Computed values

SiO₂ on (11̄00) 4H-SiC, C vacancy (charge 0; 5.6 Å into the 4H-SiC from the interface; nearest its centre are Si at 1.8 Å, Si at 1.8 Å and Si at 1.8 Å) in a stack; PBEsol on HSE06 geometries (remark: atoms' shifts narrowly missed their lab check; one small model of the interface); average initial-state C 1s BE shift due to the defect for 2 atoms 3.0 Å from its center 0.18 eV; initial-state C 1s core-level shift (CLS) in binding energy due to the defect for a single atom at 3.1 Å from its centre (3rd highest in value of 3 inequivalent sites there) -0.14 eV; defect-induced initial-state C 1s core-level shift averaged over 3 atoms at 3.1 Å from the defect centre, 2nd highest of the 3 groups at that distance -0.03 eV; change in C 1s binding energy on introducing the defect (initial-state model, single-atom value, highest among 3 kinds of site 3.1 Å from the defect centre) 0.05 eV; average initial-state C 1s BE shift due to the defect for 2 atoms 3.2 Å from its center -0.14 eV; initial-state Si 2p XPS shift produced by the defect at a single atomic site 3.5 Å from its center -0.05 eV